{"compound": "amorphous InGaZnO4 (cooled at 3 K/ps)", "system": "In atom (neighbours O at 2.12, 2.12, 2.13, 2.19, 2.49 and 2.52 Å; nearest metal Zn at 3.00 Å; 4.62 Å from the defect) at an O vacancy (charge +1; the missing O was bonded to 2 In and 1 Ga; nearest metals In at 2.0 Å, Ga at 2.0 Å, In at 2.1 Å, Ga at 3.3 Å and Zn at 3.5 Å)", "method": "HSE06 on r²SCAN geometries", "remark": "not checked against measurements; a learned potential made the glass; it may ionize in a larger cell; this method's Ga and In couplings were 30 to 70% too small in two measured radicals; the isotropic part lacks core polarization; this form is never the stable one in HSE06", "isotropic hyperfine interaction with the indium-115 nucleus [MHz]": 80.3, "smallest-magnitude eigenvalue of the In-115 hyperfine matrix [MHz]": 78.8, "intermediate-magnitude principal value of the ¹¹⁵In hyperfine tensor [MHz]": 78.9, "principal value of A(¹¹⁵In) with the largest magnitude [MHz]": 83.3}
{"compound": "alpha-quartz SiO2", "space_group": "P3221", "system": "B on Si's site next to B on Si's site, charge -1, C1 symmetry, local vibrational mode: the highest of 3, in a phonon gap", "method": "DFT (r2SCAN)", "vibration angle from the c-axis for the defect B atom that is closer to its nearest O neighbor [degrees]": 68}